crystal, symmetry, system, functional, electron affinity [eV]
As2 Mg2 Sr1, "P-3m1, trigonal", "(10-11) slab, 6.8 Å thick layer", BEEF-vdW, 2.75